| Compound | Symmetry | Functional | avg. NN distance at the Hg site (6 neighbors) [angstrom] |
|---|---|---|---|
| Sn2Hg6Se7Te | Pm | PBEsol | 2.899 |
| Li3HgB4C4 | P2/m | PBE | 2.751 |
| HgMg5O6 | P2/m | PBE | 2.368 |
| ordered HgS0.75Se0.25 | C2/m | r²SCAN | 2.796 |